With rev-vdW-DF2//r2SCAN+rVV10, we obtain for the etch step (*Si)2(*SiCl)SiCl + Cl(g) → (*Si)(*SiCl)SiCl2 + *Si• (Cl• breaking the Si-Si back bond) on (2×1)-reconstructed Si(100) carrying one Cl on every dimer atom (1.18 nm² cell) (remark: not checked against measurements; without the halogen atom's spin-orbit coupling) an E_ads before reaction (negative = bound) of -0.40 eV.

Calculations on the etch step (*O)2Si(OH)2 + HF(g) → (*O)SiF(OH)2 + *OH (HF breaking the Si-O back bond; once the site has reacted with 1 H2O) on amorphous SiO2 surface with a coverage of 4.1 OH/nm² (at the Si that starts bonded to O at 1.61, O at 1.63, O at 1.63 and O at 1.63 Å, whose 1.63 Å bond breaks, 1.45 nm² cell) with HSE06-D3(BJ)//r2SCAN+rVV10 (remark: not checked against measurements; one patch of a glass that a learned potential made; one site of one small amorphous model; the surface is metastable, as it has a lower form) yield an adsorption energy E_ads before reaction (negative = exothermic) of -0.56 eV, an E(product) − E(separated reactants) of -0.33 eV and a reaction energy from separated reactants to product at the most favorable site found of -0.61 eV.

Calculations on the reaction N-H* + MoCl5 → N-MoCl4* + HCl (first ligand exchange) on (0001) surface of β-Si3N4 covered by 6.0 NH2 and 6.0 NH per nm² (1.50 nm² cell) with RPBE//r2SCAN+rVV10 (remark: not checked against measurements) yield an E_ads before reaction (negative = bound) of -0.05 eV and an energy of reaction from isolated reactants to adsorbed products, before any product desorbs of 0.58 eV.

With HSE06-D3(BJ)//r2SCAN+rVV10, we obtain for the reaction Al(CH3)3(g) + NH2* → NH(Al(CH3)2)* + CH4(g) (exchange with a surface group; the two bonds swap partners) at a surface Ga atom on otherwise uncovered (10-10) surface of GaN (a neighbouring N bears H, 1.32 nm² cell) (remark: not checked against measurements) an E_ads before reaction (negative = bound) of -2.42 eV, an energy change on going from the separated reactants to the separated products of -1.98 eV, an energy of reaction from isolated reactants to adsorbed products, before any product desorbs of -2.10 eV and an energy of desorption of the gaseous product of 0.12 eV.

Calculations on the etch step F2(g) → F (on a further Si) + F (on its neighbour Si and a further Ge), with the surface's Si-Ge parted (the first reaction of F2 near the Si-Ge dimer bond of (*Ge)(*GeF)(*Si)SiF) on Si0.5Ge0.5(100)-(2×1), with one F on each dimer atom (at a site where one Si atom starts bonded to F at 1.59, Si at 2.36, Ge at 2.39, Ge at 2.47 Å, 1.22 nm² cell) with r2SCAN+rVV10 (remark: not checked against measurements; one random arrangement of the alloy) yield an E_ads before reaction (negative = bound) of -0.25 eV and an E(product) − E(separated reactants) of -5.66 eV.

With r2SCAN+rVV10, we obtain for the etch step CH3F(g) → CH3 (on 1 O) + F (on 1 Al) (CH3F breaking its C-F bond) on clean (0001) facet of α-Al2O3 (1.37 nm² cell) (remark: not checked against measurements) an E_ads before reaction (negative = bound) of -1.06 eV and an E(product) − E(separated reactants) of -1.93 eV.

With HSE06-D3(BJ)//r2SCAN+rVV10, we obtain for the reaction Si2H6(g) + H* → SiH3* + SiH4(g) (exchange with a surface group; the molecule's Si atom gives one of its own H atoms to the leaving group, and takes the surface's) at a surface Ge atom on H-covered Ge(111) (1.25 nm² cell) (remark: not checked against measurements) an E_ads before reaction (negative = bound) of -0.34 eV, an energy change on going from the separated reactants to the separated products of -0.52 eV, an energy of reaction from isolated reactants to adsorbed products, before any product desorbs of -0.76 eV and an energy of desorption of the gaseous product of 0.24 eV.

Calculations on the reaction O-H* + BCl3 → O-BCl2* + HCl (first ligand exchange) on amorphous InGaZnO4 surface with 6.9 OH groups per square nanometer (1.16 nm² cell) with RPBE//r2SCAN+rVV10 (remark: not checked against measurements; includes a rearrangement of the surface; one patch of a glass that a learned potential made; other bonds change too) yield an adsorption energy E_ads of the reactant (negative = exothermic) of -0.56 eV.

Calculations on the ligand transfer F* + AlCl(CH3)2 → CH3* + AlFCl(CH3), which hands CH3 to a top Zr atom (originally bonded to 6 F; already with 2 CH3 in place of as many F) on beta-ZrF4 (100) (1.54 nm² cell) with rev-vdW-DF2//r2SCAN+rVV10 (remark: not checked against measurements) yield an E_ads before reaction (negative = bound) of -1.26 eV, an energy of reaction from the isolated reactants to the adsorbed products, without desorption of 0.64 eV and a net reaction energy including product desorption, relative to the separated reactants, for the lowest-energy surface form found of 1.11 eV.

Calculations on the reaction O-Hf(NMe2)3* + O3 → O-Hf(NMe2)2(NMeCH2-OOOH)* (oxidant's insertion; following O-H* + Hf(NMe2)4 → O-Hf(NMe2)3* + HNMe2; the grafted Hf is bonded to two O of the surface) on hydroxylated m-HfO2(-111) with 2.3 terminal and 2.3 bridging OH groups per nm² (1.31 nm² cell) with HSE06-D3(BJ)//r2SCAN+rVV10 (remark: not checked against measurements; an electron probably moves on adsorption; its electronic state is in doubt; the surface has already gained unpaired spins) yield an E_ads before reaction (negative = bound) of -1.26 eV.